Simulation summary

Q: What does PBE0 give for Mg₃Zn₅S₈ (magnesium zinc sulfide) (Pm, no. 6)?
A: The theoretical widest gap in the density of states around EF is 4.303 eV and the theoretical energy gap between occupied and unoccupied states is 4.303 eV.

Task: estimate the LAK result for HfThSi₂O₈ (I-4m2, no. 119).
Answer: formation energy from the elements -3.6 eV per atom

Q: What does r2SCAN meta-GGA give for a (001)-oriented surface of Ca₂InN (calcium indium nitride) (Cmcm, no. 63) (film 7.5 angstroms in thickness)?
A: The γ_surf is 0.7 J m-2.

Q: What does DFT (PBE) give for a (001)-oriented surface of TiPtSi (titanium platinum silicide) (Pnma, no. 62) (film 7.4 angstroms in thickness)?
A: The γ_surf is 2.2 J m-2.

Task: estimate the DFT (PBEsol) result for the InB₂P₃(100) surface (Imm2, no. 44) (film 6.8 angstroms in thickness).
Answer: γ_surf 0.9 J m-2

Task: estimate the DFT (PBE) result for a (11-20)-oriented surface of MgZnTe₂ (magnesium zinc telluride) (P3m1, no. 156) (film 6.7 angstroms in thickness).
Answer: γ_surf 0.2 J m-2

Q: What does DFT (PBEsol) give for the Se_N defect in rock-salt aluminum nitride (sublattice concentration 1/16)?
A: The substitution energy is 8.7 eV.

Task: estimate the DFT (PBEsol) result for GeHfSiO₆ (P1, no. 1).
Answer: average nearest-neighbor distance around Hf (CN = 4) 1.932 Å

Q: What does DFT (PBEsol) give for Al₃GaTe₄ (aluminum gallium telluride) (I-42m, no. 121)?
A: The calculated density is 5.285 g/cm3, the average nearest-neighbor distance is 2.805 Å, the lattice parameter a is 7.966 Å, the c is 6.545 Å and the average nearest-neighbor distance around Al (CN = 4) is 3.085 Å.

Q: What does DFT-LDA give for a (110)-oriented surface of CsSc₃Au₂Te₆ (cesium scandium gold telluride) (C2/m, no. 12) (film 8.0 angstroms in thickness)?
A: The EA is 4.4 eV.

Task: estimate the DFT (PBEsol) result for the neutral Pd_Si defect in palladium silicide (Pnma, no. 62) (24-atom simulation cell, Pd-rich chemical potentials).
Answer: ΔEf 0.5 eV

Q: What does PBE+D3(BJ) give for the As_Te defect (site 2 of 4) in Pt₄SSe₃Te₄ (P3m1, no. 156) (25% As substitution)?
A: The N(E) within ~0.4 eV of EF is 0.348 states/eV per atom.

Q: What does DFT (PBE) give for a (11-20)-oriented surface of InAlN₂ (indium aluminum nitride) (R3m, no. 160) (film 9.9 angstroms in thickness)?
A: The theoretical lowest direct band-gap energy E_dir is 1.052 eV.
As measured, Al0.5In0.5N (alloy, wurtzite, P63mc) has an optical gap of 2.56 eV (film, sputtered on sapphire, degenerate n-type 10^20-10^21 cm-3, Burstein-Moss shifted).

Q: What does DFT (PBEsol) give for Zr₂GeSiO₈ (I-4, no. 82)?
A: The formation energy from the elements is -2.9 eV per atom.

Q: What does DFT (PBE) give for a (110)-oriented surface of Ti-Co-Cu-Al compound TiCoCuAl (P4mm, no. 99) (film 4.0 angstroms in thickness) (remark: doubtful: it includes the strain energy of another functional's geometry)?
A: The γ_surf is 1.6 J m-2.

Q: What does DFT (PBE) give for the (110) surface of AuIn2 (Fm-3m) (6.9 Å film) (remark: doubtful: it includes the strain energy of another functional's geometry)?
A: The γ_surf is 0.5 J m-2.

Q: What does MACE-MPA-0 (machine-learned potential) give for the α-lithium iodate(10-10) surface (film 9.4 angstroms in thickness)?
A: The γ_surf is 0.4 J m-2.

Task: estimate the DFT (PBEsol) result for the Cd_Au defect (site 3 of 3) in Ag-Cu-Au-Sn compound AgCuAu₃Sn₃ (Pm, no. 6) (16.7% Cd substitution).
Answer: N(E) within ~0.4 eV of EF 0.406 states/eV per atom

Task: estimate the DFT (PBEsol) result for the N_O defect (4-fold site) in HfZr₂TiO₈ (hafnium zirconium titanium oxide) (Fmm2, no. 42) (sublattice concentration 1/16) (remark: doubtful: it relaxed to a cell whose proportions differ from the given one's by over 8%).
Answer: substitution energy 5.3 eV

Task: estimate the DFT (PBEsol) result for the Ni_Co defect in Hf-Co-Au-Sn compound Hf₂CoAuSn₂ (R3m, no. 160) (sublattice concentration 1/4) (remark: doubtful).
Answer: total spin magnetic moment of the cell 0.172 μ_B and largest single-site spin moment (m_max) 0.019 μ_B

Task: estimate the MACE-MPA-0+D3(BJ) (machine-learned potential) result for the As_Te defect in KLiTe (potassium lithium telluride) (P4/nmm, no. 129) (doped at 1 in 8, biaxially strained by -1% in the (001) plane).
Answer: substitution energy 2.0 eV

Task: estimate the PET-OMat-S (machine-learned potential) result for a (001)-oriented surface of RuPd₂NiGe₂ (ruthenium palladium nickel germanide) (P-4m2, no. 115) (film 6.5 angstroms in thickness).
Answer: γ_surf 1.1 J m-2

Task: estimate the DFT (PBEsol) result for SrCuZnGe₂ (strontium copper zinc germanide) (I-4m2, no. 119).
Answer: formation energy from the elements -0.4 eV per atom

Task: estimate the HSE06@PBE result for a sheet of 2H-WTe2 (P63/mmc) (2 layers).
Answer: VBM depth below vacuum 4.8 eV